Simulation summary

crystal & case & functional & remark & result \\
\hline
a-La2Si2O7 & carbon interstitial (C(i)), site-averaged & DFT-HSE06 & this method failed its lab check; a learned potential made the glass & effective correlation energy U for charge state +3 -2.13 eV; effective correlation energy U for charge state +2 2.33 eV; effective correlation energy U for charge state +1 -0.20 eV; effective correlation energy U for charge state 0 0.06 eV; effective correlation energy U for charge state -1 0.34 eV; effective correlation energy U for charge state -2 0.41 eV \\
a-Si–B–Ge–O (17.8 at.% Si, 13.9 at.% B, 3.9 at.% Ge and 64.3 at.% O) & - & r2SCAN+rVV10 & a learned potential made the glass; the cells have voids & specific heat capacity in the harmonic approximation at 500 K 0.962 kJ/(kg K); specific heat capacity in the harmonic approximation at 600 K 1.03 kJ/(kg K) \\